r²SCAN run on H4 Na2 Zn1 (space group I4̄2d, No. 122) finished: formation energy per atom = -0.2 eV atom⁻¹